formula & space group & theory & mean density of states in a window of roughly ±0.2 eV centred on EF [states/eV per atom] \\
\hline
TiTaSi4 (titanium tantalum silicide) & F222 & GGA-PBE & 0.247 \\